DFT results

crystal & symmetry & system & method & substitution energy [eV] \\
\hline
Sc4In3N7 & Imm2 & O substituting for N (site 3 of 7), 1 in 14 & DFT-PBEsol & -2.44 \\